DFT results

Task: estimate the GGA-PBEsol result for In6AlAs7 (space group R3m).
Answer: theoretical band gap Eg 0.0 eV